r²SCAN+rVV10 predicts that R-3 CaSnO3(0001) on P42/mnm MgF2(101) has a work of separation of 0.657 J/m², a shortest distance across of 2.35 Å and an interface dipole of -1.34 eV.
r²SCAN+rVV10 with HSE06 band edges predicts that Pnma BaCu2S2(100) on Fm-3m CaSe(100) has a valence offset (film less substrate) of 0.356 eV and a conduction offset (film less substrate) of -0.459 eV.
r²SCAN+rVV10 gives Fm-3m LaH2(110) on F-43m GaAs(110) a shortest distance across of 2.73 Å and an interface dipole of -2.47 eV.
r²SCAN+rVV10 with HSE06 band edges gives a GaSb (110)/CuInO2 (01-12) junction a valence offset (film less substrate) of 1.46 eV and a conduction offset (film less substrate) of 0.390 eV.
r²SCAN+rVV10 predicts that a film of Pt (111) on ScB12 (111), lattice match 2 has a work of separation of 4.96 J/m², a shortest distance across of 2.07 Å and a contact potential of 0.488 eV.
r²SCAN+rVV10 gives a film of Ge (100) on Pb2ZrTiO6 (110) [perovskite (100)] a work of separation of 0.902 J/m², a shortest distance across of 1.92 Å and an interface dipole of 1.70 eV.
r²SCAN+rVV10 predicts that a film of Al (111) on Ir (111), lattice match 2 has a work of separation of 4.72 J/m², a shortest distance across of 2.40 Å and a contact potential of -1.51 eV.
r²SCAN+rVV10 predicts that a film of PtCoO2 (0001) on LaNi2 (111) has a work of separation of 4.61 J/m², a shortest distance across of 2.51 Å and a contact potential of 1.73 eV.